{"compound": "AgP2SbSe6", "space_group": "C2", "system": "sheet, 1 layer", "method": "PBE+D3(BJ)", "electron affinity [eV]": 4.03}
{"compound": "Zn6As2PBr3", "space_group": "No. 1", "method": "LDA", "remark": "doubtful: it includes the strain energy of another functional's geometry", "energy of formation [eV per atom]": -0.40}
{"compound": "NaCl-type LaTe", "method": "revPBE+D3(BJ)", "energy of formation [eV per atom]": -1.62, "expt.": "formation enthalpy = -279.2 kJ/mol (298 K, Knudsen effusion mass spectrometry)"}
{"compound": "bridgmanite (MgSiO3)", "system": "(100) slab, slab thickness = 4.9 Å", "method": "PBEsol", "mean distance to the nearest neighbour [Å]": 1.768, "distance between the film's outermost nuclei [Å]": 4.276, "shortest distance between two atoms [Å]": 1.659}
{"compound": "NbN", "system": "film, in (11-20) orientation,, ca. 9 Å thick, outermost niobium exchanged for aluminum", "method": "LDA", "work function [eV]": 3.78}
{"compound": "Co3Cu", "space_group": "No. 139", "method": "PBEsol", "calculated band gap [eV]": 0.00}
{"compound": "TeO2", "system": "film, in (001) orientation,, ca. 9 Å thick, outermost tellurium exchanged for selenium", "method": "PBEsol", "electron affinity [eV]": 3.81}
{"compound": "ordered TiGa0.5Al0.5", "space_group": "No. 47", "system": "neutral Al-on-Ti antisite defect (AlTi), vs. pure elements, 32 atoms/cell", "method": "PBE", "defect formation energy [eV]": 0.38}